Computed values

compound & system & method & remark & initial-state ΔBE(O 1s) vs. the O mean in the defect-free film [eV] & O 1s binding energy shift in the initial-state approximation, relative to the same atom without the defect [eV] \\
\hline
melt-quenched amorphous InGaZnO$_4$ (quench rate 3 K/ps) & O atom (bonded to 1 In, 1 Ga and 1 Zn; to 1 In, 1 Ga and 2 Zn without the defect; 2.62 Å from the defect) at interstitial H (charge -1; as H on metal; nearest metals Zn at 1.6 Å, Zn at 1.7 Å, Ga at 2.7 Å, In at 2.9 Å and In at 3.3 Å) & DFT-r2SCAN & not checked against measurements; a learned potential made the glass; usually not the lowest form at this charge; without the cell's charged background, about 0.2 eV higher per unit of positive charge; with the core hole its sign may differ & -0.21 & -0.59 \\